{"formula": "NaMo₂O₄F₅", "sg": "#5", "xc": "HSE06+D3", "atomic volume [Å3/atom]": 16.9}